Task: estimate the a photovoltaic cell's simulation (drift-diffusion, with HSE06's gap and AMSET on r2SCAN's bands) result for ordered ZnSe0.5S0.5 [Pna2_1, no. 33] (light: 405, lifetime: 1, gap: HSE06, bands: semilocal).
Answer: PCE under a 405 nm laser 64.9 %, V_oc under 405 nm laser irradiation 2.34 V, short-circuit responsivity under a 405 nm laser 311 mA/W and PV cell fill factor under monochromatic laser light at 405 nm 89 %